DFT results

crystal, symmetry, case, functional, result
ScTa3O6, P6322, temperature: 300, HSE, lattice thermal conductivity along c at 300 K by the Boltzmann equation in HSE06 9.03 W/(m K)
Ti₂MgGe₂O₉, No. 15, temperature: 300, HSE, lattice thermal conductivity along c at 300 K by the Boltzmann equation in HSE06 7.98 W/(m K)
ZrMgSb₂O₈, No. 71, "temperature: 300, grain: 20", HSE, lattice thermal conductivity along c at 300 K by the Boltzmann equation in HSE06 26.62 W/(m K)
GePS, No. 62, temperature: 300, HSE, lattice thermal conductivity along c at 300 K by the Boltzmann equation in HSE06 6.25 W/(m K)
MgZnS2, I-42d, temperature: 300, HSE, lattice thermal conductivity along c at 300 K by the Boltzmann equation in HSE06 15.57 W/(m K)
PtBeS₂, No. 115, temperature: 300, HSE, lattice thermal conductivity along c at 300 K by the Boltzmann equation in HSE06 19.44 W/(m K)
Ga₄Hg₂GeSiP₈, No. 6, "temperature: 300, grain: 50", HSE, lattice thermal conductivity along c at 300 K by the Boltzmann equation in HSE06 11.30 W/(m K); share of the lattice thermal conductivity in HSE06 at 300 K that is left in grains of 50 nm 23 %
CaLu2O4, Fd-3m, temperature: 300, HSE, lattice thermal conductivity along c at 300 K by the Boltzmann equation in HSE06 14.85 W/(m K)
MoO₃, No. 87, temperature: 300, HSE, lattice thermal conductivity along c at 300 K by the Boltzmann equation in HSE06 6.80 W/(m K)
Ga₂HgSiP₄, No. 31, "temperature: 300, grain: 50", HSE, lattice thermal conductivity along c at 300 K by the Boltzmann equation in HSE06 12.31 W/(m K); share of the lattice thermal conductivity in HSE06 at 300 K that is left in grains of 50 nm 24 %
Li4Al3Te6I, R3, temperature: 300, HSE, lattice thermal conductivity along c at 300 K by the Boltzmann equation in HSE06 4.41 W/(m K)
YN, P63/mmc, temperature: 300, HSE, lattice thermal conductivity along c at 300 K by the Boltzmann equation in HSE06 69.33 W/(m K)